Germanium on the gallium site (Ge<sub>Ga</sub>) in Hf<sub>3</sub>Ta<sub>2</sub>Ga<sub>3</sub> in #193 (1/12 substitution) was studied in DFT (r2SCAN), where its DOS within ~0.4 eV of E<sub>F</sub> equals 0.444 states/eV per atom.
A neutral vacancy on the aluminum sublattice (V<sub>Al</sub>) (site 2 of 2) in RuPt<sub>2</sub>CuAl<sub>2</sub> in #115 (supercell size: 24 atoms) was studied in DFT (r2SCAN), where its DOS within ~0.4 eV of E<sub>F</sub> equals 0.786 states/eV per atom.
Within hybrid DFT (HSE06), NbZrTi2As2 in Cmcm is found to have a DOS within ~0.4 eV of E<sub>F</sub> of 0.467 states/eV per atom and a Γ-point frequency of the computational cell's topmost phonon branch of 379.4 cm-1.
Within rev-vdW-DF2, CaTi<sub>2</sub>IrO<sub>8</sub> in #65 is found to have a DOS within ~0.4 eV of E<sub>F</sub> of 0.416 states/eV per atom.